I2O5 [No. 14]; r²SCAN+rVV10; calculated band gap 3.2 eV
Cs2K3Cd5P5 [No. 38]; r2SCAN; energy of formation -0.4 eV per atom